DFT results

DFT (r2SCAN) run on Sc3ZrTi2N6 [C2/m] finished: unscreened Drude plasma frequency ħω_p = 5.55 eV, minimum unscreened ħω_p over polarizations = 5.38 eV, position of the lowest plasmon resonance = 2.05 eV, photon-energy span of the clear window above the plasmon = 0.00 eV, Q_LSP (−ε′/ε″) at 633 nm = 0.55, solar energy absorption of an opaque layer = 43 %
DFT (r2SCAN) run on SrNiP2 [Cmcm] finished: unscreened Drude plasma frequency ħω_p = 3.95 eV, minimum unscreened ħω_p over polarizations = 2.29 eV, position of the lowest plasmon resonance = 15.89 eV, Q_LSP (−ε′/ε″) at 633 nm = 0.03, solar energy absorption of an opaque layer = 45 %, visible transmittance T_vis at a film thickness of 10 nm = 40 %
DFT (r2SCAN) run on HfTi2C [R-3m] finished: unscreened Drude plasma frequency ħω_p = 3.39 eV, minimum unscreened ħω_p over polarizations = 3.30 eV, position of the lowest plasmon resonance = 16.80 eV, solar energy absorption of an opaque layer = 47 %, visible transmittance T_vis at a film thickness of 10 nm = 35 %, spectral width of the hyperbolic regime = 0.00 eV
DFT (r2SCAN) run on TiIr2Ga2 [Pmmn] finished: unscreened Drude plasma frequency ħω_p = 3.65 eV, minimum unscreened ħω_p over polarizations = 2.84 eV, position of the lowest plasmon resonance = 14.82 eV, solar energy absorption of an opaque layer = 46 %, visible transmittance T_vis at a film thickness of 10 nm = 21 %, spectral width of the hyperbolic regime = 0.00 eV